* ordered BeTe₀.₅Se₀.₅ in I-42d, #122, Teᵢ defect: r2SCAN with HSE06 band edges transition level ε(2+/0) measured from the VBM 0.27 eV, transition level ε(2+/0) measured down from the CBM 2.68 eV, transition level ε(0/2-) measured from the VBM 2.70 eV, transition level ε(0/2-) measured down from the CBM 0.25 eV
* barium zirconium borate in R-3, #148, vanadium substitutional on Zr: r2SCAN with HSE06 band edges transition level ε(+/0) measured from the VBM 2.13 eV, transition level ε(+/0) measured down from the CBM 3.93 eV, transition level ε(0/-) measured from the VBM 3.25 eV, transition level ε(0/-) measured down from the CBM 2.80 eV, transition level ε(-/2-) measured from the VBM 4.88 eV, transition level ε(-/2-) measured down from the CBM 1.17 eV
* rhombohedral perovskite lanthanum aluminate, Hᵢ-V_Al associate: HSE06 (remark: a level of v_Al–H_i may be missing; at or just beyond a band edge in HSE06) transition level ε(2-/4-) measured from the VBM 5.48 eV, transition level ε(2-/4-) measured down from the CBM -0.01 eV
* half-Heusler DyPtSb, O_Sb defect: HSE06 (remark: further charges may be stable; 4f levels left out) transition level ε(0/-) measured from the VBM 0.22 eV, transition level ε(0/-) measured down from the CBM 0.56 eV
* rock-salt BaSe in Fm-3m, N on Se's site: r2SCAN+rVV10 with HSE06 band edges transition level ε(3+/2+) measured from the VBM 0.19 eV, transition level ε(3+/2+) measured down from the CBM 2.61 eV
* rock-salt lead selenide in Fm-3m, #225, Pb_Se defect: HSE06 (remark: further charges may be stable) transition level ε(4+/0) measured from the VBM 0.36 eV, transition level ε(4+/0) measured down from the CBM 0.36 eV, transition level ε(0/2-) measured from the VBM 0.43 eV, transition level ε(0/2-) measured down from the CBM 0.29 eV
* Y₂ScN₃ in Immm, #71, V_N defect, site 4j at 0.5 0 0.16: HSE06 (remark: By its imaginary polar vibration the perfect crystal would distort at 0 K, and these numbers are for the undistorted form) transition level ε(3+/2+) measured from the VBM 0.20 eV, transition level ε(3+/2+) measured down from the CBM 0.84 eV
* amorphous HfSiO₄, Ni_Si defect, mean over sites: HSE06 (remark: this method failed its lab check; a learned potential made the glass) transition level ε(0/-) measured from the VBM 1.27 eV, transition level ε(0/-) measured down from the CBM 4.66 eV, transition level ε(-/2-) measured from the VBM 2.77 eV, transition level ε(-/2-) measured down from the CBM 3.17 eV, transition level ε(2-/3-) measured from the VBM 5.39 eV, transition level ε(2-/3-) measured down from the CBM 0.55 eV
* double perovskite Ba₂YSbO₆, V_Sb defect: r2SCAN with HSE06 band edges transition level ε(3+/2+) measured from the VBM 1.28 eV, transition level ε(3+/2+) measured down from the CBM 4.44 eV
* AgSbF6 in Ia-3, Ni on Sb's site: r2SCAN with HSE06 band edges (remark: further charges may be stable) transition level ε(0/-) measured from the VBM 1.13 eV, transition level ε(0/-) measured down from the CBM 2.60 eV, transition level ε(-/2-) measured from the VBM 2.55 eV, transition level ε(-/2-) measured down from the CBM 1.18 eV, transition level ε(2-/3-) measured down from the CBM 0.04 eV
* In₂GeSe in I-42d, #122, Fe_In defect: HSE06 transition level ε(0/-) measured from the VBM 0.43 eV, transition level ε(0/-) measured down from the CBM 0.06 eV
* germanium, Wᵢ defect: DD-RSH-CAM transition level ε(2+/+) measured from the VBM 0.03 eV, transition level ε(2+/+) measured down from the CBM 0.66 eV, transition level ε(+/0) measured from the VBM 0.46 eV, transition level ε(+/0) measured down from the CBM 0.23 eV
* silicon, Cu_Si defect: HSE06 transition level ε(-/2-) measured from the VBM 1.02 eV, transition level ε(-/2-) measured down from the CBM 0.13 eV; vs experiment: Si (Fd-3m): defect level below the conduction band = 0.16 eV (for Cu, double acceptor, substitutional)
* copper indium telluride in I-42d, #122, Inᵢ defect: HSE06 transition level ε(3+/+) measured from the VBM 0.22 eV, transition level ε(3+/+) measured down from the CBM 0.81 eV, transition level ε(+/0) measured from the VBM 1.02 eV, transition level ε(+/0) measured down from the CBM 0.00 eV
* CuGa3As2Se2 in P-4m2, As vacancy: HSE06 (remark: further charges may be stable) transition level ε(+/-) measured from the VBM 0.45 eV, transition level ε(+/-) measured down from the CBM 0.52 eV
* TlAgTe in Pnma, F on Te's site: HSE06 transition level ε(+/-) measured from the VBM 0.68 eV, transition level ε(+/-) measured down from the CBM 0.41 eV
* B-tantalum pentoxide, vanadium substitutional on Ta: DD-RSH-CAM transition level ε(4+/3+) measured from the VBM 1.18 eV, transition level ε(4+/3+) measured down from the CBM 4.54 eV, transition level ε(3+/2+) measured from the VBM 1.41 eV, transition level ε(3+/2+) measured down from the CBM 4.31 eV, transition level ε(2+/0) measured from the VBM 1.88 eV, transition level ε(2+/0) measured down from the CBM 3.84 eV
* OII-hafnium oxide, F_O defect, site 4c at 0.48 0.25 0.84: r2SCAN with HSE06 band edges (remark: further charges may be stable) transition level ε(+/0) measured from the VBM 4.96 eV
* orthorhombic ruthenium sesquisilicide, Sb_Si defect, site 8d at 0.13 0.4 0.4: HSE06 (remark: further charges may be stable) transition level ε(+/0) measured from the VBM 0.95 eV, transition level ε(+/0) measured down from the CBM 0.13 eV
* pseudowollastonite-type barium germanate, Geᵢ defect: r2SCAN with HSE06 band edges (remark: further charges may be stable) transition level ε(0/3-) measured from the VBM 4.71 eV, transition level ε(0/3-) measured down from the CBM 0.70 eV
* Ba4Sb6O19 in I23, Nd on Ba's site: r2SCAN with HSE06 band edges (remark: further charges may be stable; 4f levels left out) transition level ε(+/0) measured from the VBM 2.73 eV
* amorphous InGaZnO4, Mo on In's site, mean over sites: r2SCAN (remark: the same calculation in HSE06 failed its lab check; a learned potential made the glass) transition level ε(3+/2+) measured from the VBM 1.20 eV, transition level ε(2+/+) measured from the VBM 1.79 eV
* tetragonal double perovskite Sr₂GaSbO₆, Fe_Ga defect: r2SCAN with HSE06 band edges transition level ε(2+/+) measured from the VBM 0.96 eV
* La₃SbO₃ in C2/m, #12, Te_Sb defect: DD-RSH-CAM transition level ε(+/0) measured from the VBM 0.75 eV, transition level ε(+/0) measured down from the CBM 0.67 eV, transition level ε(0/-) measured from the VBM 0.94 eV, transition level ε(0/-) measured down from the CBM 0.48 eV
* GaAl3Sb4 in P-43m, Sb vacancy: DD-RSH-CAM transition level ε(+/-) measured from the VBM 0.54 eV, transition level ε(+/-) measured down from the CBM 0.69 eV
* aktashite (Cu₆Hg₃As₄S₁₂), N_S defect, site 9b at 0.11 0.34 0.72: HSE06 transition level ε(0/-) measured from the VBM 0.04 eV, transition level ε(0/-) measured down from the CBM 1.21 eV
* AgZn₂GaO₄ in I-42m, #121, V_Ga defect: HSE06 transition level ε(0/-) measured from the VBM 1.34 eV, transition level ε(0/-) measured down from the CBM 0.30 eV
* AgIn₂AsS₂ in I-4m2, #119, N_S defect: HSE06 (remark: further charges may be stable) transition level ε(0/-) measured from the VBM 0.39 eV, transition level ε(0/-) measured down from the CBM 0.41 eV
* Pb₂Ti₃O₈ in C2/m, #12, Nb_Ti defect, site 4h at 0 0.26 0.5: r2SCAN+rVV10 with HSE06 band edges transition level ε(+/0) measured from the VBM 2.28 eV, transition level ε(+/0) measured down from the CBM 0.53 eV
* Ca₃SbBO₃ in P6₃/mmc, #194, V_B defect: HSE06 transition level ε(-/2-) measured from the VBM 0.86 eV, transition level ε(-/2-) measured down from the CBM 2.04 eV
* Sr₇Hf(BO₃)₆ in R-3, #148, Sr_Hf defect: r2SCAN with HSE06 band edges (remark: further charges may be stable) transition level ε(-/2-) measured from the VBM 2.08 eV, transition level ε(-/2-) measured down from the CBM 4.04 eV
* RuGa₂ in Fddd, #70, C_Ga defect: DD-RSH-CAM transition level ε(0/-) measured from the VBM 0.00 eV, transition level ε(0/-) measured down from the CBM 0.32 eV